* bare Co(0001) surface relative to amorphous SiO₂ with 4.1 OH nm⁻², initial uptake of MoCl5 after the inhibitor aniline (100 Pa; a layer with a one-molecule gap in each cell wherever it stays), precursor at 10 Pa: transition-state theory on r2SCAN+rVV10 (no better than guessing on published processes) (remark: this method missed its lab check on sticking probabilities; first steps on ideal surfaces, not a film's selectivity; one patch of a glass that a learned potential made; the slab has a lower form; this approach missed its lab check on selectivity; uptake on Co(0001) may be too high; uptake on SiO2 may be too low) log10[uptake rate on Co(0001) / uptake rate on SiO₂] at 250 °C 1.0, log10[uptake rate on Co(0001) / uptake rate on SiO₂] at 400 °C 1.8, log10[uptake rate on Co(0001) / uptake rate on SiO₂] at 550 °C 2.2